Calculations on Sn2AgYS4 [P2/m, monoclinic] (+2% uniaxial strain parallel to [001]) with PET-OMat-S (machine-learned potential) yield a volume of 24 Å3/atom.